Computed values

| Compound | Case | Functional | Remark | ¹¹⁵In NMR quadrupolar coupling parameter C_Q [MHz] |
|---|---|---|---|---|
| low-density a-InGaZnO4 model with ρ = 4.75 g·cm⁻³ | In atom (bonded to 5 O at 2.05 to 2.26 Å), sample 1, generated by quenching, no defect introduced | r2SCAN with semicore states | such values missed their lab check, which had only other elements; a learned potential made the glass | 443 |